{"compound": "ZnHfZrN3", "space_group": "R3m", "system": "V_Zn[0] defect", "method": "DFT (r2SCAN)", "ΔM_tot per vacancy [μ_B]": 0.00}
{"compound": "Cs3TaTe4", "space_group": "Pnma", "system": "V_Te[0] defect", "method": "r²SCAN+rVV10", "ΔM_tot per vacancy [μ_B]": 0.00}
{"compound": "KBa2BiI2", "space_group": "P4/mmm", "system": "V_I[0] defect", "method": "r²SCAN+rVV10", "ΔM_tot per vacancy [μ_B]": 0.00}
{"compound": "LiWN2", "space_group": "P63/mmc", "system": "V_N[0] defect", "method": "DFT (r2SCAN)", "ΔM_tot per vacancy [μ_B]": -6.28}
{"compound": "Ca5TeSe4", "space_group": "R-3m", "system": "V_Se[0] defect", "method": "r²SCAN+rVV10", "ΔM_tot per vacancy [μ_B]": 0.00}
{"compound": "orthorhombic LaInO3", "system": "V_O[0] defect", "method": "hybrid DFT (HSE06)", "ΔM_tot per vacancy [μ_B]": 0.00}
{"compound": "Pd7Se4", "space_group": "P21212", "system": "V_Se[0] defect", "method": "DFT (r2SCAN)", "ΔM_tot per vacancy [μ_B]": 0.00}
{"compound": "MnCo2NiAl4", "space_group": "R-3m", "system": "V_Mn[0] defect", "method": "DFT (r2SCAN)", "ΔM_tot per vacancy [μ_B]": -5.49}